Calculated properties

PBEsol gives In6AsP5 in No. 157 a Vickers hardness (empirical model) of 4.657 GPa, a longitudinal sound speed in the polycrystalline material of 4.632 km/s, a transverse elastic wave velocity in the polycrystal of 2.503 km/s and an elastic-constant Debye temperature TD of 281.4 K.
PBEsol predicts that Ga2AlB3N6 in No. 157 has a Vickers hardness (empirical model) of 21.27 GPa, a longitudinal sound speed in the polycrystalline material of 9.687 km/s, a transverse elastic wave velocity in the polycrystal of 5.508 km/s and an elastic-constant Debye temperature TD of 895.7 K.
PBEsol gives Al3AsP2 in No. 9 a Vickers hardness (empirical model) of 6.586 GPa, a longitudinal sound speed in the polycrystalline material of 7.025 km/s, a transverse elastic wave velocity in the polycrystal of 3.920 km/s and an elastic-constant Debye temperature TD of 469.2 K.
PBEsol predicts that AlGa2AsP2 in No. 20 has a Vickers hardness (empirical model) of 7.155 GPa, a longitudinal sound speed in the polycrystalline material of 5.991 km/s, a transverse elastic wave velocity in the polycrystal of 3.444 km/s and an elastic-constant Debye temperature TD of 412.7 K.